Calculated properties

Q: What does harmonic transition-state theory on RPBE//rev-vdW-DF2 give for the fragmentation Ta(NH2)(HI)I4(a) → Ta(NH2)I4(a) + HI(a) on (10-11)-oriented ε-TaN with nitrogen termination (remark: further bonds break past the saddle)?
A: The decadic logarithm of the forward rate coefficient in s⁻¹ at 200 °C is 10.4, the decadic logarithm of the forward rate coefficient in s⁻¹ at 300 °C is 10.8, the decadic logarithm of the forward rate coefficient in s⁻¹ at 400 °C is 11.1 and the log₁₀(k_−1/s⁻¹), reverse step, per site with θ = 1 for each reacting adsorbate, T = 300 °C is -13.3.

Q: What does TASK give for interstitial Cl near the interface of amorphous SiO2 on amorphous InGaZnO4 (0.1 Å into the amorphous InGaZnO4 from interface 2, bonded to 1 O at charge +1, bonded to 1 In + 1 Si at charge -1) (remark: one site in one model; one charge is only metastable; the glass itself may hold the carrier; the same calculation in HSE06 missed its lab check)?
A: The (0/-1) charge transition level above the a-InGaZnO4 VBM is -0.04 eV.

Task: estimate the r²SCAN result for the Ag-decorated (10-13)[1-210] symmetric tilt grain boundary in hcp Ru (Ru-site substitution, solute areal density 1.5 nm⁻²).
Answer: minimum Ag-Ru distance 2.77 Å, net atomic charge of the Ag solute from Bader analysis -0.10 e and solute-induced expansion normal to the boundary (relative to the clean boundary) 0.04 Å

Task: estimate the r2SCAN-D4//ωB97X-D3(BJ) result for the gas-phase dissociative electron attachment e⁻ + Hf(iPr)(NMe2)3 → Hf(iPr)(NMe2)2 + NMe2⁻ (remark: not checked against measurements).
Answer: thermodynamic threshold (T = 0 K) 3.58 eV

Task: estimate the r²SCAN result for Si (Fd-3m) with Zn on 1.56% of the Si sites (7.7×10²⁰ cm⁻³) (periodic array of neutral dopants, at the undoped r2SCAN lattice) (remark: the same calculation in HSE06 missed its lab check).
Answer: relative spin-orbit correction to the hole conductivity mass (host bands held rigid, equal hole density) 1 %

Q: What does r2SCAN molecular dynamics give for the recoil ejection of HfCl from the surface of initially bare monoclinic HfO2(-111), then modified (O replaced by 2 Cl: 1.5 per nm²) (kick along the outward normal to the group HfCl as a whole with ligands that it shared with its neighbours, which has 6 Hf-O, 1 Hf-Cl and 1 Cl-Hf bonds to the surface and whose Hf lies 2.49 Å below the highest atom, 1.31 nm² cell at 0 K, one trajectory after a recoil of 24.13 eV, the departing fragment being the kicked atoms with any ligands that hung on them, less any that have broken away)?
A: The rise of the departing fragment at 96.6 fs is 3.54 Å, the rise of the departing fragment at 115.99 fs is 4.02 Å, the rise of the departing fragment at 138.43 fs is 4.52 Å, the rise of the departing fragment at 164.83 fs is 5.05 Å, the rise of the departing fragment at 191.07 fs is 5.53 Å and the rise of the departing fragment at 219.35 fs is 6.05 Å.

Task: estimate the HSE result for interstitial H near the interface of SiO2 on Si0.75Ge0.25(001) strained to Si (0.6 Å into the amorphous SiO2 from interface 1, bonded to 1 Si at charge +1, bonded to 1 Si at charge -1) (remark: one site in one model; includes a wider rearrangement of the stack; its rebonding leaves an atom further out short of a bond; this method missed its lab check).
Answer: Fermi level position above the Si0.75Ge0.25 VBM where the stable charge state changes between +1 and 0 0.64 eV, CTL (+1/0) depth below the Si0.75Ge0.25 CBM 0.27 eV, (+1/0) charge transition level above the a-SiO2 VBM 4.42 eV and (+1/0) charge transition level below the CBM of amorphous SiO2 3.05 eV

Q: What does r2SCAN+rVV10 give for aluminum and phosphorus co-doped tetragonal-phase Hf0.5Zr0.5O2 (P42/nmc), at 6.25% and 6.25% of cation sites, respectively (zero stress, one Hf14Zr14Al2P2O64 special quasirandom structure (SQS)) (remark: the tetragonal cell is distorted, and is tetragonal only on average)?
A: The crystallographic density is 7.709 g cm⁻³ and the effective phonon frequency of the polar modes is 267 cm^-1.

Task: estimate the harmonic transition-state theory on rev-vdW-DF2 result for the reaction Al(CH3)3* → Al(CH3)2* + CH3* on Al/Ir-terminated IrAl(110) precovered with 7.8 Cl per nm² (1.02 nm² cell) (remark: this method missed its lab check on clean surfaces' barriers; the layer rearranges into a higher form than its reference, and a lower one may exist; it may split as it lands; only an estimate, as no saddle converged).
Answer: decadic logarithm of the forward rate coefficient in s⁻¹ at 200 °C 9.2, decadic logarithm of the forward rate coefficient in s⁻¹ at 300 °C 9.8 and decadic logarithm of the forward rate coefficient in s⁻¹ at 400 °C 10.3

Q: What does harmonic transition-state theory on rev-vdW-DF2 give for the MoSi2(110) surface step MoOCl(a) → MoCl(a) + O(a) (tetragonal phase, Mo/Si-terminated) (remark: this method missed its lab check on barriers; the saddle has no imaginary mode on a rigid slab)?
A: The decadic logarithm of the forward rate coefficient in s⁻¹ at 200 °C is -1.4, the decadic logarithm of the forward rate coefficient in s⁻¹ at 300 °C is 1.1, the decadic logarithm of the forward rate coefficient in s⁻¹ at 400 °C is 2.8 and the log₁₀(k_−1/s⁻¹), reverse step, per site with θ = 1 for each reacting adsorbate, T = 300 °C is 7.2.

Q: What does r²SCAN give for a Ga atom (bonded to 4 O; 3.49 Å from the defect) at an O vacancy holding one H (charge -1; as H on metal; the missing O was bonded to 1 In and 2 Ga; nearest metals In at 1.8 Å, Ga at 1.8 Å, Ga at 2.4 Å, Ga at 3.2 Å and Ga at 3.3 Å) in a-In–Ga–Zn–O with cation ratio In:Ga:Zn = 1:4:1 (remark: such values missed their lab check; a learned potential made the glass; metals trap two of the electrons, and in HSE06 such forms are almost never as stable as charge +1)?
A: The C_Q(⁷¹Ga) is 14.6 MHz and the asymmetry parameter of the nuclear quadrupole interaction is 0.50.

Task: estimate the r2SCAN ΔSCF on r2SCAN+rVV10 geometries result for a surface Y atom (bonded to 5 O, and to O of the adsorbate; 0.8 Å below the adsorbate-free surface's top heavy atom) beside reacted hexafluoroacetylacetone (enol) (split into C5HF6O2 (on Y) and H (on O)) on bare bixbyite Y2O3(111) (coverage 0.52 per nm²) (remark: its lab check passed, but had no case like this; its calibration, in a metal, may not carry over; other products may be lower; less sure for a transition metal in a compound).
Answer: Y 3d5/2 core-level binding energy (CLBE, from the surface's pre-adsorption vacuum level, aligned to one measured peak) 161.22 eV

Q: What does r2SCAN with HSE06 band edges give for the point defect Be_Zr in ordered Hf0.5Zr0.5O2 (P-1) (ordered alloy) (remark: the host's gap may be too narrow; the carriers probably lie mostly on the host's atoms)?
A: The E(+2/+1) - E_VBM is 0.73 eV and the E_CBM - E(+2/+1) is 4.65 eV.

Task: estimate the r2SCAN+rVV10 result for an adsorbed Co monomer on Cu(100) with a quarter monolayer of Co alloyed into the top layer (remark: not checked against measurements; the program warned about an electronic state; the added element's arrangement is assumed).
Answer: adatom migration barrier for hopping in the most favourable direction 0.703 eV

Q: What does r2SCAN on HSE06 geometries give for the point defect Sn_Hf in hafnon (hafnium orthosilicate) (charge -1, spin 1/2, about D2d symmetry, nucleus: Sn with 8 O at 2.20 to 2.40 Å, part of the defect and with the most spin) (remark: this charge is never the stable one)?
A: The site spin magnetisation (Voronoi-cell integration) is 0.441 electrons.

Task: estimate the r2SCAN with HSE06 band edges result for the point defect Pd_i in ordered ZnSe0.25S0.75 (P-43m) (ordered alloy) (remark: a lower state may be missing; such peaks were too low in GaN).
Answer: emission peak energy for radiative electron capture in charge state +1 1.40 eV

Task: estimate the r²SCAN result for a Zn atom (bonded to 4 O; to 5 O without the defect; 2.57 Å from the defect) at an O vacancy holding two H (charge 0; as two H on metals; the missing O was bonded to 1 In, 1 Ga and 2 Zn; nearest metals Ga at 1.8 Å, Zn at 2.1 Å, In at 2.4 Å, Zn at 2.6 Å and Ga at 3.3 Å) in a-In–Ga–Zn–O with cation ratio In:Ga:Zn = 1:1:4 (remark: not checked against measurements; a learned potential made the glass; with the core hole its sign may differ).
Answer: initial-state Zn 1s core-level binding energy shift relative to the Zn average in the defect-free film 0.29 eV and defect-induced initial-state shift in the Zn 1s binding energy of the same atom 0.13 eV

Q: What does optB88-vdW//rev-vdW-DF2 give for cleavage of H2O* into OH* and H* on CsCl-structured RuSi(110) with Ru/Si termination and 13.4 preadsorbed O per nm² (A = 0.97 nm²) (remark: the same calculation in rev-vdW-DF2 missed its lab check on clean surfaces' barriers; the layer has a lower arrangement that the search missed; the surface itself rearranges; the layer rearranges into a higher form than its reference, and a lower one may exist; may include a further rebuilding of the surface)?
A: The transition-state energy relative to that on the clean surface, both referenced to the gas phase is -0.28 eV.

Task: estimate the r²SCAN result for a free-standing 0.2 nm thick (010) film of Ru2Si (Pnma) (1 atomic layer) (remark: magnetic here, unlike the bulk, perhaps spuriously).
Answer: maximum atomic magnetic moment 1.93 Bohr magnetons, lowest signed atom-resolved magnetic moment (positive along the largest moment) -0.11 Bohr magnetons and signed sum of atomic magnetic moments in the 6-atom cell 6.94 Bohr magnetons

Task: estimate the r²SCAN result for the C_N–Zn_Al pair in wurtzite aluminium nitride (charge state 0) (remark: such values missed their lab check, which had only other elements; the ground state's spin is unsure).
Answer: initial-state chemical shift of the Al 2p binding energy with respect to the defect-free host, averaged over 3 atoms located 2.4 Å from the center of the defect -0.27 eV, Al 2p XPS binding energy shift from the pristine host (initial-state approximation, one atom 3.3 Å away from the defect center) -0.16 eV, initial-state chemical shift of the Al 2p binding energy with respect to the defect-free host, averaged over 3 atoms located 3.9 Å from the center of the defect 0.04 eV and Al 2p XPS binding energy shift from the pristine host (initial-state approximation, one atom 4.0 Å away from the defect center) 0.15 eV

Q: What does DFT-LDA give for a bilayer of H-WSTe (S-W-Te from the bottom) on H-WSTe (Te-W-S from the bottom) in AbA BcB stacking (bottom-up stacking notation, uppercase anions) (remark: not checked against measurements)?
A: The valence band edge E_v relative to the vacuum above the top surface is -3.744 eV and the CBM energy referenced to the top-surface vacuum level is -3.468 eV.

Task: estimate the r2SCAN+rVV10 result for the head-to-tail 90° domain wall on (011) in polar orthorhombic (Pca21) Hf0.5Zr0.5O2 (a twin that exchanges b and c, by the operation (a,c,b), cations ordered in planes that alternate along a) (remark: not checked against measurements).
Answer: calculated bandgap (of a single domain, on the supercell's k-mesh) 4.59 eV, calculated bandgap (with the walls, on the supercell's k-mesh) 4.53 eV, valence band edge relative to the single-domain value 0.05 eV, CBM relative to the single-domain CBM -0.01 eV and size of the potential step across the wall 0.20 eV

Q: What does B2GP-PLYP-D3(BJ)//ωB97X-D3(BJ) give for the gas-phase ion-pair formation e⁻ + RuH(hfac)(CO)2 → Ru(hfac)(CO)2⁺ + H⁻ + e⁻ (hfac: hexafluoroacetylacetonato) (remark: not checked against measurements)?
A: The thermodynamic threshold (T = 0 K) is 10.98 eV.

Task: estimate the HSE06 + one-dimensional multiphonon theory result for the Al_Zn–Va_In pair in InGaZnO4 (indium gallium zinc oxide) (P2/m) (cation-ordered structure, In site coordinated by 6 O, average distance 2.19 Å, total magnetic moment 1 μB for q = -1 and 0 μB for q = -2) (remark: from an extrapolated curve; near or past the s-wave limit, so it only shows fast capture; such values missed their lab check badly, and real capture can be far faster).
Answer: direct multiphonon hole capture cross-section at room temperature, charge state -2 1.5e-13 cm², direct multiphonon hole capture cross-section at 150 K, charge state -2 2.7e-13 cm², direct multiphonon hole capture cross-section at 450 K, charge state -2 9.8e-14 cm², nonradiative hole capture coefficient at room temperature, direct multiphonon emission, for a centre initially in charge state -2 1.2e-06 cm³/s and E_a of the hole-capture cross-section σ_p(T) around 300 K (initial charge state q = -2) -0.02 eV

Q: What does DD-PBE0 on HSE06 geometries give for the point defect Tc_Zr in baddeleyite (zirconium oxide) (charge +2, spin 1/2, about C1 symmetry, nucleus: Tc with 7 O at 1.81 to 2.34 Å, part of the defect and with the most spin) (remark: transition-metal guests' couplings missed their lab check; the orbital term is left out, and may be large)?
A: The ⁹⁹Tc dipolar hyperfine constant b (A∥ = a + 2b) is 134 MHz.

Q: What does r2SCAN+rVV10 give for an m-Hf0.5Zr0.5O2 (-111) slab in vacuum (P21/c, 6 cation layers) (alternate hafnium and zirconium planes, bare faces, 2 dysprosium in place of hafnium and 1 oxygen vacancy per 44 Å² cell, dopants in the second cation layer) (remark: not checked against measurements; includes a move of the O vacancy to the surface; the k-mesh can miss a band edge; 4f levels left out)?
A: The ionisation potential of the dopant-side surface is 6.41 eV, the far-side ionization potential (IP) is 6.81 eV, the depth of the conduction band minimum below the vacuum level of the face near the dopants is 2.35 eV, the E_EA at the face opposite the dopant side is 2.75 eV and the calculated bandgap (counting any surface states) is 4.07 eV.

Task: estimate the PBEsol on r2SCAN geometries result for Re migration by the vacancy mechanism in ScAl (Pm-3m) (on Al's site, paired with a vacancy of Al) (remark: not checked against measurements; activation energies built on it missed their lab check).
Answer: 3D migration barrier 2.89 eV and E_saddle,max (solute hops) − E_min (solute–vacancy pair) 2.89 eV

Task: estimate the LAK on r2SCAN geometries result for a Zn atom (bonded to 4 O; 3.78 Å from the defect) at an O vacancy (charge +2; the missing O was bonded to 1 In, 1 Ga and 2 Zn; nearest metals Zn at 2.1 Å, Zn at 2.3 Å, In at 2.4 Å, Ga at 2.4 Å and Zn at 3.3 Å) in amorphous In-Ga-Zn oxide (In:Ga:Zn = 2:1:3) (remark: such values missed their lab check; a learned potential made the glass).
Answer: electric quadrupole interaction constant C_Q(⁶⁷Zn) 24.0 MHz

Task: estimate the LAK on r2SCAN geometries result for 4H-SiC (P63mc) with V on 2.78% of the C sites (1.3×10²¹ cm⁻³) (periodic array of neutral dopants, site beside 4 Si (hexagonal), at the undoped r2SCAN lattice, site symmetry m, no spin-orbit coupling) (remark: not checked against measurements; another form is close in energy, and other methods may prefer it).
Answer: calculated mean energy of the second-lowest majority-spin in-gap impurity band relative to the VBM 0.83 eV, calculated second-lowest majority-spin gap impurity band minimum relative to the VBM 0.59 eV, calculated E_top − E_VBM of the second-lowest majority-spin impurity band in the gap 1.10 eV, band filling of the second-lowest majority-channel impurity band inside the gap 100 %, share on V of the second-lowest majority-spin impurity band in the gap 49 % and projected weight on the vanadium dopant's neighbours of the second-lowest majority-spin impurity band in the band gap 21 %

Q: What does rev-vdW-DF2//r2SCAN+rVV10 give for the etch step (*N)2(*NH)Si(OH) + H2O(g) → (*N)(*NH)Si(OH)2 + *NH (H2O breaking the Si-N back bond (to *N), with a neighbouring group of the surface as the proton's relay) on amorphous Si3N4 with 4.3 NH2 and 4.3 NH per nm² (at the Si that starts bonded to O at 1.64, N at 1.71, N at 1.79 and N at 1.86 Å, whose 1.86 Å bond breaks, 1.16 nm² cell) (remark: not checked against measurements; one patch of a glass that a learned potential made; one site of one small amorphous model; the surface is metastable, as it has a lower form)?
A: The E_ads of the reactant (negative if bound) is -0.66 eV.

Q: What does PBEsol ΔSCF on r2SCAN+rVV10 geometries give for an N atom (in C11H24N3Zr; bonded to 2 C and Zr; N-C 1.44 to 1.45 Å, N-Zr 2.11 Å) of reacted ZrCp(NMe2)3 (turned into C11H24N3Zr (with H from the slab, on O)) on hydroxylated anatase TiO2(001) surface (4.7 terminal OH/nm²) (surface coverage 0.78 nm⁻²) (remark: not checked against measurements; the real surface's full reconstruction is left out; other products may be lower)?
A: The ΔE_B N 1s relative to ZrCp(NMe2)3 in the gas phase, N with 2 C and Zr neighbours, averaged over 3 atoms is -0.37 eV.

Q: What does r2SCAN+rVV10 give for a gain peak (mostly the Ge-H stretch of GeH bonded to three Ge) in the infrared difference spectrum (after less before, reacting groups only, field normal to the surface, 20 cm-1 line width) of the step SiH3CH3(g) → SiH2CH3* + H* (at the two atoms of one dimer (bare Ge and bare Ge)) on pristine Ge(001)(2×1) (simulation cell of 2.6 nm²) (remark: the product may have lower forms)?
A: The harmonic frequency is 2040 cm^-1.